First-principles data

When Pm-3m HfIr3(100) on R-3m Ba2NF(10-14) is calculated with r²SCAN+rVV10 with HSE06 band edges (remark: this method failed a lab check: a barrier's change between two metals on one substrate), the electron Schottky barrier is 0.57 eV and the hole Schottky barrier is 1.27 eV.
When LaRu2(110) (Fd-3m) on YF3(010) (Pnma) is calculated with r²SCAN+rVV10 with HSE06 band edges (remark: this method failed a lab check: a barrier's change between two metals on one substrate), the electron Schottky barrier is 2.95 eV and the hole Schottky barrier is 7.36 eV.
When Ni3P(110) (I-4) on HfSiO4(100) (I4_1/amd) is calculated with r²SCAN+rVV10 with HSE06 band edges (remark: this method failed a lab check: a barrier's change between two metals on one substrate), the electron Schottky barrier is 2.90 eV and the hole Schottky barrier is 4.39 eV.
We ran r²SCAN with HSE06 band edges on an ErSb contact on ZnS(110) (remark: this method failed a lab check: a barrier's change between two contacts on one III–V crystal; this method failed a lab check: a barrier's change between two nitrides or other such compounds on Si or Ge; 4f levels left out) and found that its electron Schottky barrier is 1.82 eV and its hole Schottky barrier is 1.54 eV.
When a ScIn3 contact on Ga2AsSb(110) is calculated with r²SCAN with HSE06 band edges (remark: this method failed its lab check), the electron Schottky barrier is 0.06 eV and the hole Schottky barrier is 0.35 eV.
When Pm-3m LaB6(111) on P-3m1 SnS2(0001) is calculated with r²SCAN+rVV10 with HSE06 band edges (remark: this method failed a lab check: a barrier's change between two metals on one substrate), the electron Schottky barrier is 0.22 eV and the hole Schottky barrier is 2.07 eV.
When Pt2B(0001) (P6_3/mmc) on InGaSb2(100) (P-4m2) [zincblende (110)] is calculated with r²SCAN+rVV10 with HSE06 band edges (remark: this method failed a lab check: a barrier's change between two metals on one substrate), the electron Schottky barrier is -0.09 eV and the hole Schottky barrier is 0.20 eV.
When a NiSi2 contact on Si(001), with segregated Ir is calculated with r²SCAN with HSE06 band edges (remark: this method failed its lab check), the electron Schottky barrier is 0.36 eV and the hole Schottky barrier is 0.76 eV.
When Pd2As on BeTe(001) is calculated with r²SCAN with HSE06 band edges (remark: this method failed its lab check), the electron Schottky barrier is 2.11 eV and the hole Schottky barrier is 0.30 eV.
We ran r²SCAN with HSE06 band edges on a NbPt2 contact on ZnO(10-10) (remark: this method failed its lab check) and found that its electron Schottky barrier is 0.08 eV and its hole Schottky barrier is 2.42 eV.
We ran r²SCAN with HSE06 band edges on a ZrRh3 contact on Ga2AsP(001) (remark: this method failed its lab check) and found that its electron Schottky barrier is 1.01 eV and its hole Schottky barrier is 0.80 eV.
When TaRu on Si(001) is calculated with r²SCAN with HSE06 band edges (remark: this method failed its lab check), the electron Schottky barrier is 0.55 eV and the hole Schottky barrier is 0.57 eV.
We ran r²SCAN+rVV10 with HSE06 band edges on TaN(10-10) (P-62m) on B(10-11) (R-3m) (remark: this method failed a lab check: a barrier's change between two metals on one substrate) and found that its electron Schottky barrier is 1.50 eV and its hole Schottky barrier is 0.55 eV.
We ran r²SCAN with HSE06 band edges on WN on Si(111) (remark: this method failed its lab check) and found that its electron Schottky barrier is 0.66 eV and its hole Schottky barrier is 0.46 eV.
We ran r²SCAN with HSE06 band edges on MoNi3 on 3C-SiC(001) (remark: this method failed its lab check) and found that its electron Schottky barrier is 0.88 eV and its hole Schottky barrier is 1.34 eV.
When Y2C(0001) (R-3m) on BaAgSb(0001) (P6_3/mmc) is calculated with r²SCAN+rVV10 with HSE06 band edges (remark: this method failed a lab check: a barrier's change between two metals on one substrate), the electron Schottky barrier is 0.78 eV and the hole Schottky barrier is -0.42 eV.